Calculated properties

According to r2SCAN, Ti diffusion along the Σ11 (332)[1-10] symmetric tilt grain boundary in bcc Mo (remark: this method missed its lab check) has a segregation energy from the energetically most favorable site in bulk molybdenum (negative if exothermic) of 0.10 eV.